According to PBEsol ΔSCF on r2SCAN+rVV10 geometries, a surface Cu atom (bonded to 9 Cu, and to Cl and Mo of the adsorbate; 0.2 Å above the adsorbate-free surface's top heavy atom; one of 2 alike) beside the adsorbed product of the step MoO2Cl2 → MoOCl2* + O* on bare Cu(111) (coverage 1.14 per nm²) (remark: its lab check passed, but had no case like this; not fully relaxed in its magnetic state; the product may have lower forms) has a Cu 2p3/2 core-level binding energy (CLBE, Fermi-level reference, aligned to one measured peak) of 932.60 eV and a Cu 2p3/2 core-level shift with respect to the substrate line of -0.21 eV.
According to PBEsol ΔSCF on r2SCAN+rVV10 geometries, a surface Cu atom (bonded to O; 2.8 Å below the adsorbate-free surface's top heavy atom; one of 4 alike) beside reacted AlMe2Cl (split into CH3AlCl (on Cu and O) and CH3O (with O from the slab, with no bond to the surface)) on bare Cu2O(111) surface (θ = 0.81 nm⁻²) (remark: its lab check passed, but had no case like this; another termination may be more stable; the surface is metastable, as it has a lower form; its calibration, in a metal, may not carry over; other products may be lower; less sure for a transition metal in a compound) has a Cu 2p3/2 binding energy (referenced to the vacuum level of the adsorbate-free surface, calibrated to one measured line) of 937.54 eV.